clean monoclinic HfO₂ (1̄11) surface, reaction AlMe2Cl → AlMeCl* + Me* (dissociative adsorption), calculated in a cell of 1.31 square nanometers
functional: transition-state theory on HSE06-D3(BJ)//r²SCAN+rVV10
remark: r2SCAN+rVV10 missed its lab check on barriers; a higher saddle may lie on the way; other bonds change too
log10 of the rate constant of crossing the barrier in s⁻¹ (from the adsorbed state, 100 °C): 3.0
log10 of the rate constant of crossing the barrier in s⁻¹ (from the adsorbed state, 200 °C): 5.1
log10 of the rate constant of crossing the barrier in s⁻¹ (from the adsorbed state, 300 °C): 6.4
log10 of the rate constant of crossing the barrier in s⁻¹ (from the adsorbed state, 400 °C): 7.4

cubic trimolybdenum silicide (Mo₃Si) (Pm3̄n), Co diffusing by the vacancy mechanism, substituting for Mo, as a complex with a vacant Mo site
functional: RPBE on r²SCAN geometries
remark: not checked against measurements; an upper bound; activation energies built on it missed their lab check
migration barrier (in all three dimensions): 1.94 eV
top of the highest hop in which the guest moves (above the lowest guest-vacancy pair): 1.16 eV

4H-silicon carbide (P6₃mc), O in an interstitial position neighboring Ga substituting for Si (Oᵢ–Ga_{Si}), lowest-energy configuration for each charge state
functional: DD-r²SCAN
remark: the pair may not be bound; not checked against measurements
relaxation volume (charge -1, Fermi level at the valence band top): 14.5 Å³
relaxation volume (charge -1, Fermi level at the conduction band bottom): 14.1 Å³
slope of the formation energy with tensile biaxial strain in the (001) plane (charge -1, Fermi level at the valence band top): -460 meV/%
slope of the formation energy with tensile strain under uniaxial stress along [100] (charge -1, Fermi level at the valence band top, minimum over orientations): -251 meV/%
slope of the formation energy with tensile strain under uniaxial stress along [100] (charge -1, Fermi level at the valence band top, maximum over orientations): -49 meV/%

α-cristobalite SiO2(101) with 4.9 single silanols per nm², band of the torsion of OH bonded to Si (mixed with the bend of OH bonded to Hf; the higher in wavenumber of 2 such; one mode per cell) at the reacting site before the step O-Hf(C5H5)(OH)2* + H2O → O-Hf(OH)3* + CpH (earlier: HfCp(NMe2)3 binds at O-H and loses NMe2 as HNMe2, then H2O replaces the grafted group's NMe2 with OH, releasing HNMe2 (twice)), 1.6 nm² cell
functional: PBEsol
remark: not checked against measurements
infrared intensity (per cell, field normal to the surface): 22 km/mol

Ir_1 on Pt(111)
functional: r²SCAN+rVV10
remark: the program warned about an electronic state
energy change on exchange with a surface atom: -0.822 eV

non-crystalline In–Ga–Zn oxide with [In]:[Ga]:[Zn] = 2:1:2, Ga atom (bonded to 5 O at 1.90 to 2.04 Å), non-defective cell, melt-quench realization 7
functional: r2SCAN
remark: such values missed their lab check; a learned potential made the glass
quadrupole coupling C_Q of ⁷¹Ga: 16.7 MHz
field-gradient asymmetry η: 0.67

clean GaAs(001)-c(4×4)β, strained by +3.0% in its plane, neutral Zn atom on Ga's site, cell cross-section 1.35 nm² parallel to the surface
functional: rev-vdW-DF2//r²SCAN+rVV10
remark: r2SCAN+rVV10 missed its lab check; a carrier lies partly on the slab's underside; may include the trapping of the dopant's carrier
segregation energy from the ninth atomic layer to the third atomic layer (negative if favourable): -0.18 eV
segregation energy from the ninth atomic layer to the fifth atomic layer (negative if favourable): -0.06 eV
segregation energy from the ninth atomic layer to the seventh atomic layer (negative if favourable): -0.02 eV

hexagonal vanadium disilicide (VSi₂) (P6₂22), one N atom captured by the V monovacancy, N neighboring 4 Si, incl. V vacancy formation, μ_N from NH₃ with H₂ as product, μ_V from pure V
functional: r²SCAN+rVV10 on rescaled r²SCAN geometries
remark: not checked against measurements
solution energy (without zero-point energy): 5.25 eV
solution energy (with zero-point energy from r2SCAN): 4.82 eV

monoclinic HfO₂ (P21/c) alloyed with Ca and Ta at 6.25% and 12.5% of the metal sites, respectively, cell and ions relaxed to zero stress, single Hf₂₆Ta₄Ca₂O₆₄ SQS cell
functional: LDA
remark: not checked against measurements
energy relative to the polar Pca21 phase: -63.0 meV per formula unit

fluorinated monoclinic ZrO2(-111), with 18.0 F per nm², recoil ejection of F from the surface, kick along the outward normal to the F atom, which has 2 F-Zr bonds to the surface and lies 0.86 Å below the highest atom, 1.33 nm² cell at 0 K, one trajectory after a recoil of 8.146 eV
functional: r²SCAN molecular dynamics
gain in potential energy (at 65.6 fs): 6.20 eV

CHNH₂(ads) → NH₂(ads) + CH(ads) on η2-phase CuAl(001), Al/Cu-terminated, Miller indices referred to axes b < c < a
functional: r²SCAN+rVV10//rev-vdW-DF2
remark: the same calculation in rev-vdW-DF2 missed its lab check
activation barrier from the adsorbed reactant: 1.06 eV

diamond (carbon), H in an interstitial position neighboring a substitutional Sn atom (Hᵢ–Sn_{C}), total spin moment of 0 μB in the +1 charge state and 1 μB in the 0 charge state
functional: r2SCAN
remark: the pair isn't bound at some charges; such values missed their lab check
relaxation energy (charge +1, from the geometry of charge 0): 1.57 eV
relaxation energy (charge 0, from the geometry of charge +1): 0.72 eV